Calculated properties

Calculations on H abstraction from SiH4* forming SiH3* and H* on Ru(0001) functionalized with 1.9 acac per nm² (1.59 nm² cell, acac: acetylacetonate) with harmonic transition-state theory on r²SCAN+rVV10//rev-vdW-DF2 (remark: the same calculation in rev-vdW-DF2 missed its lab check on clean surfaces' barriers; a bond is so stretched that an adsorbate may be little more than its pieces; may be too fast, as any rise to the separated fragments isn't counted) yield a log10 of the backward rate constant in s⁻¹ (300 °C, per site at unit coverages) of 9.2.
Calculations on the reaction Si-H + HBr → Si-Br + H2 of one molecule with one Si-H bond in hydrogenated amorphous silicon nitride (SiN:H) with 20% H (modelled as Si44N62H26) (at one 1.48 Å bond picked for a low transition state, with the attacked Si bonded to H at 1.48, N at 1.72, N at 1.73 and N at 1.75 Å, and the leaving H to 1 Si) with r²SCAN+rVV10 (remark: this method missed its lab check on reaction energies; the glass is a bond-switching model) yield a reaction energy (from the free gas and the empty glass, with the by-product removed to the gas, negative if favourable) of -0.83 eV.
With r²SCAN, we obtain for the vacancy-Al pair (V_O–Al_La) in A-La2O3 (lowest formation energy configuration for each q) (remark: not checked against measurements) a lowest principal value of the elastic dipole (positive if it expands the crystal) (charge +2, Fermi level at the valence band top) of -13.0 eV, a middle principal value of the elastic dipole (positive if it expands the crystal) (charge +2, Fermi level at the valence band top) of -9.7 eV and a highest principal value of the elastic dipole (positive if it expands the crystal) (charge +2, Fermi level at the valence band top) of 5.2 eV.
Calculations on the solution-phase oxidation by HO2⁻ of the Si–Si linkage in SiH2(OH)–SiH2F (a cluster mimicking silicon, with water as solvent) (1 M etchant, +3 explicit H2O, multi-step oxidation) with B3LYP-D4/C-PCM (remark: this method missed its lab check) yield a Gibbs energy rise at 25 °C (between the two points that set ωB97M-V's barrier) of 24.0 kJ/mol.
Calculations on the Al vacancy in alpha-Al2O3 (R-3c) (charge -2, spin 1/2, about C1 symmetry, nucleus: Al with 6 O at 1.91 to 1.93 Å, part of the defect, 3.76 Å from the atom with the most spin) with HSE06 yield a quadrupole coupling eQVzz/h of ²⁷Al of 3.77 MHz, a field-gradient asymmetry η of 0.12 and a net spin on the atom (in its Voronoi cell) of 0.000 electrons.
With ωB97M-V/SMD//B3LYP-D4, we obtain for the reaction of H3O⁺(aq) with the HfO2 model cluster Hf(OH)3-OHf(OH)3 that hydrolyzes the Hf–O bond (no further explicit waters, etchant at 1 mol/L, hydrolysis) (remark: this method missed its lab check; the change with temperature is unreliable; the metal has fewer neighbors than in many solids, so may react far more easily than its film; the metal may hold too few waters; with so few waters the separated reactants lie too high, so the etchant seems too reactive; ωB97M-V's barriers on metals are below measured ones; forms with a further bridge, which can be much lower, were left out) a Gibbs energy barrier at 80 °C (largest rise from the reactants or any minimum reached first) of 68.1 kJ/mol, a log10 of the Eyring rate per bond in s⁻¹ (80 °C, 1 mol/L of etchant) of 2.8, a Gibbs energy barrier at 160 °C (largest rise from the reactants or any minimum reached first) of 69.7 kJ/mol and a log10 of the Eyring rate per bond in s⁻¹ (160 °C, 1 mol/L of etchant) of 4.5.
Calculations on an O atom (bonded to 3 In and 1 Ga; 3.34 Å from the defect) at an O vacancy holding two H (charge +2; as one H on metal and a hydroxyl; the missing O was bonded to 3 In; nearest metals In at 2.0 Å, In at 2.1 Å, In at 2.3 Å, Zn at 3.1 Å and In at 3.2 Å) in InGaZnO4 with an amorphous structure with HSE06 on r²SCAN geometries (remark: such values missed their lab check; a learned potential made the glass) yield a quadrupole coupling C_Q of ¹⁷O of 2.60 MHz.
With harmonic transition-state theory on optB88-vdW//rev-vdW-DF2, we obtain for the reaction Nb(CH3)2Cl* → Nb(CH3)Cl* + CH3* on Si-terminated NbSi2(10-12) (remark: the same calculation in rev-vdW-DF2 missed its lab check on barriers) a log10 of the backward rate constant in s⁻¹ (300 °C, per site at unit coverages) of 3.5.
Calculations on the gas-phase dissociative electron attachment e⁻ + SeMe(SH) → Se(SH)⁻ + CH3 with PBE0-D3(BJ)//ωB97X-D3(BJ) (remark: not checked against measurements) yield a thermochemical threshold energy at 0 K of 0.48 eV.
With HISS, we obtain for a Si dangling bond back-bonded to three C atoms near the Al2O3/4H-SiC(0001) interface (0.9 Å into the 4H-SiC from interface 1, the Si face, (0001), of 4H-SiC against Al2O3, total charge +1, reaction: Si-H + H on an anion → bare Si + H2) (remark: one path at one site in one model; the end was held apart, and is no minimum; the H2 is bound to the site; a doubtful saddle; no saddle lies above both ends; the same calculation in HSE06 missed its lab check) a reverse barrier of 0.00 eV.
With PBE0-D3(BJ)//ωB97X-D3(BJ), we obtain for the gas-phase dissociative ionization e⁻ + TiCl3(NEtMe) → TiCl3 + NEtMe⁺ (rearranged) + 2 e⁻ (remark: not checked against measurements) a thermochemical threshold energy at 0 K of 8.28 eV.
Calculations on the reaction CH3C(O)2CHC(C)O* → CH3C(O)2CC(C)O* + H* on Mo(110) with RPBE//rev-vdW-DF2 (remark: not checked against measurements) yield a reaction energy (each species adsorbed separately) of 0.22 eV.
With r²SCAN, we obtain for a N antisite on the B site in c-BN (net charge 0 e) a Bader charge of B (mean over 3 atoms 2.9 Å from the defect's centre) of 2.21 e.
Calculations on electron-impact ion-pair formation from gas-phase IrI4 giving IrI3⁺ and I⁻ with CCSD(T)//ωB97X-D3(BJ) (remark: not checked against measurements; a ground state's spin is unsure) yield a thermochemical threshold energy at 0 K of 6.96 eV.
Calculations on Ir cluster with 2 atoms on Rh(111) (not reacted with the substrate) with r²SCAN+rVV10 (remark: this method missed its lab check; the slab's magnetism may be an artefact) yield an energy of the heaped or upright form less the flat-lying form of 2.10 eV.
With PBEsol, we obtain for Pt on Si's site in TiSi2 (Fddd) (with a the shortest axis and c the longest) (remark: not checked against measurements) a formation energy relative to that of Pt's most stable site (extreme Ti-rich limit, where a native defect costs no energy) of 0.00 eV, a formation energy relative to that of Pt's most stable site (extreme Si-rich limit, where a native defect costs no energy) of 3.95 eV and a formation energy relative to that of Pt's most stable site (chemical potentials midway between their two extremes) of 1.30 eV.
With r²SCAN+rVV10, we obtain for cubic rocksalt (B1) AlN with calcium and tantalum substituting 16.7% and 8.33% of the cations, respectively (0 GPa, Al36Ca8Ta4N48 quasirandom supercell, single configuration) (remark: this method missed its lab check) an energy relative to the wurtzite phase of 259.4 meV per formula unit.
With PBEsol, we obtain for a 5-atom Ag cluster on the bare, p(2×2)-reconstructed Ge(100) surface with buckled dimers (most stable configuration found, no reaction with the surface) (remark: the same calculation in r2SCAN+rVV10 missed its lab check; may include a change of the surface itself; an atom lies within the surface) an energy to detach one atom as an isolated adatom of 0.59 eV.
Calculations on the reaction Si-Si + NH3 → Si-NH2 + H-Si of one molecule with one Si-Si bond in amorphous SiOₓ with x = 1.5 (modelled as Si44O66) (at one 2.36 Å bond picked for a low product, with the attacked Si bonded to 2 O and 2 Si, and the leaving Si to 2 O and 2 Si at angles of 97°, 115° and 117° to the bond) with r²SCAN+rVV10 (remark: barely checked against measurements; the glass is a bond-switching model; other bonds change too; probably about 0.2 eV too low, to judge by coupled cluster on molecules) yield a transition-state energy (relative to the free gas and the empty glass) of 2.84 eV and an activation barrier (from the molecule's lowest state beside the bond) of 3.53 eV.
With r²SCAN-D4//ωB97X-D3(BJ), we obtain for dissociative electron capture by gaseous WOCl4(OH2) to give WOCl3(OH2) + Cl⁻ (remark: not checked against measurements) a thermochemical threshold energy at 0 K of -0.72 eV.
With r²SCAN, we obtain for a Si dangling bond (backed by three Si, a centre of the Pb family) with added H near the interface of Si4O5N2 on Si(001) (0.9 Å into the Si from interface 1) (remark: one site in one model; this method missed its lab check) a Si-H bond length (charge state 0) of 1.499 Å, a harmonic Si-H stretch wavenumber (charge state 0) of 2130 cm-1, an anharmonic Si-H stretch wavenumber (charge state 0) of 2059 cm-1, a harmonic Si-D stretch wavenumber (charge state 0) of 1532 cm-1 and an anharmonic Si-D stretch wavenumber (charge state 0) of 1496 cm-1.
With transition-state theory on optB88-vdW//r²SCAN+rVV10, we obtain for iodoethane adsorbed on bare (110) face of tungsten (1.13 nm² periodic slab model) (remark: not checked against measurements) a Arrhenius activation energy of molecular desorption (250 °C) of 1.22 eV, a log10 of the rate constant of molecular desorption in s⁻¹ (150 °C) of 1.8, a log10 of the rate constant of molecular desorption in s⁻¹ (250 °C) of 4.6, a log10 of the rate constant of molecular desorption in s⁻¹ (350 °C) of 6.5 and a log10 of the rate constant of molecular desorption in s⁻¹ (450 °C) of 7.8.
Calculations on wurtzite-structure Al0.83Sc0.17N with 4.17% of its cation sites occupied by Lu (zero stress, one Al38Sc8Lu2N48 special quasirandom structure (SQS), single-domain) with r²SCAN+rVV10 yield a clamped-ion piezoelectric constant e33 of -0.50 C/m², an internal-strain part of the piezoelectric constant e33 of 2.47 C/m² and a clamped-ion elastic constant C33 of 402 GPa.
Calculations on the reaction Pd(CO)* + CO(g) → Pd(CO)2* at a top Pd atom (originally bonded to 4 Cl) on α-PdCl2(110) surface (in-plane supercell area: 1.55 nm2) with RPBE//r²SCAN+rVV10 (remark: not checked against measurements; a state may be metastable) yield a reaction energy of the ligand's uptake of -0.10 eV.
With HSE06-D3(BJ)//r²SCAN+rVV10, we obtain for the etch step (*O)3SiH + HF(g) → (*O)3SiF + H2(g) (HF replacing H) on α-cristobalite SiO2(101) with 4.9 Si-H per nm² (lateral cell size: 1.63 nm²) a lowest unoccupied level of the slab (after the step, with any gaseous product gone, relative to vacuum) of -0.63 eV.
Calculations on gaseous tBuCl (name: tert-butyl chloride) with B2GP-PLYP-D3(BJ)//ωB97X-D3(BJ) (remark: not checked against measurements) yield an adiabatic electron affinity (the anion is in loosely held pieces) of 0.30 eV and an anion vertical detachment energy (the anion is in loosely held pieces) of 3.21 eV.
Calculations on B1 Ni6 Si2 (P-62m) (DFT-r2SCAN optimised crystal structure) with PBEsol + Boltzmann transport with a constant mean free path (remark: not checked against measurements) yield a transverse orbital magnetoresistance Δρ/ρ (averaged over three axes, with field times mean free path at 100 T nm) of 1.1 %, a transverse orbital magnetoresistance Δρ/ρ (averaged over three axes, with field times mean free path at 1000 T nm) of 34 %, a longitudinal orbital magnetoresistance Δρ/ρ (averaged over three axes, with field times mean free path at 100 T nm) of 0.45 % and a longitudinal orbital magnetoresistance Δρ/ρ (averaged over three axes, with field times mean free path at 1000 T nm) of 12 %.
Calculations on Pt in solid solution in Mo1 Si2 (I4/mmm) (element-rich limits at μi = μi(pure element) or where a vacancy formation energy reaches zero, other compounds neglected) with PBEsol on r²SCAN geometries (remark: the same calculation in r2SCAN missed its lab check; may not be converged with the cell's size; this route is in doubt) yield an equilibrium activation energy of diffusion by Mo vacancies, from its most stable site (Mo-rich) of 10.28 eV, an equilibrium activation energy of diffusion by Si vacancies, from its most stable site (Mo-rich) of 2.32 eV, an equilibrium activation energy of diffusion by Mo vacancies, from its most stable site (Si-rich) of 7.91 eV and an equilibrium activation energy of diffusion by Si vacancies, from its most stable site (Si-rich) of 5.36 eV.
Calculations on the reaction Mo(CO)* → Mo* + CO* on Mo/N-terminated β-Mo2N(001) with harmonic transition-state theory on r²SCAN+rVV10//rev-vdW-DF2 (remark: the same calculation in rev-vdW-DF2 missed its lab check on barriers; an earlier saddle may be higher) yield a log10 of the forward rate constant in s⁻¹ (200 °C) of 7.1, a log10 of the forward rate constant in s⁻¹ (300 °C) of 8.2, a log10 of the forward rate constant in s⁻¹ (400 °C) of 8.9 and a log10 of the backward rate constant in s⁻¹ (300 °C, per site at unit coverages) of 10.1.
Calculations on HfO2:(Y,Nb) in the polar Pca2₁ phase, on 6.25% and 6.25% of cation sites respectively ((001) film, εxx = εyy = +2%, single SQS cell (Hf28Y2Nb2O64)) with r²SCAN+rVV10 yield an effective coordination number of Y of 6.7, a mean bond length of Y of 2.277 Å, an effective coordination number of Hf of 6.6, a mean bond length of Hf of 2.142 Å, an effective coordination number of Nb of 6.1 and a mean bond length of Nb of 2.040 Å.
With ωB97M-V//ωB97X-D3(BJ), we obtain for the reaction LaOCl⁺(g) → LaCl(g) + O⁺(g) (remark: not checked against measurements; a ground state's spin is unsure; spin-contaminated) a dissociation energy at 0 K of 12.53 eV.
Calculations on the aqueous equilibrium [Zr(OH)4(H2O)2] + H2NSO3⁻ + H⁺ ⇌ [Zr(H2NSO3)(OH)3(H2O)3] (ligand, in any protonation state: sulfamate) with LC-ωPBE-D3(BJ)/SMD//B3LYP-D4 with no outer waters and a literature proton hydration energy (remark: not checked against measurements, and ωB97M-V/SMD's mean absolute error on binding constants is 8.1 log units) yield a log10 of the equilibrium constant at 25 °C of 2.8.